PBE0-D3(BJ) run on the gas-phase reaction Sn(NEt2)4 → SnH(NEt2)3 + EtN=CHMe (remark: not checked against measurements) finished: ΔH_298K for the reaction = 81.4 kJ/mol, ΔrS(298 K, 1 bar) = 207 J/(mol K)
r²SCAN-D4//ωB97X-D3(BJ) run on gas-phase reaction C6H5NH2 + Si(OCH3)(OSiH3)3 → Si(OH)(OSiH3)3 + C6H5NHCH3, second reactant: a molecular model of a methoxy group; surface modeled: silica (remark: not checked against measurements) finished: 298 K reaction enthalpy = -24.5 kJ/mol
PBE0-D3(BJ)//ωB97X-D3(BJ) run on gas-phase reaction Al(CH3)3 + Si(OOH)(OSiH3)3 → Al(OOSi(OSiH3)3)(CH3)2 + CH4, second reactant: a molecular model of a hydroperoxide; surface modeled: silica (remark: not checked against measurements; the new group bends back onto the metal, which a surface may not allow) finished: 298 K reaction enthalpy = -187.7 kJ/mol
ωB97M(2)//PBE0-D3(BJ) run on gas-phase reaction CHICO → CHI + CO (remark: not checked against measurements; a ground state's spin is unsure) finished: ΔH_298K of reaction = 279.5 kJ/mol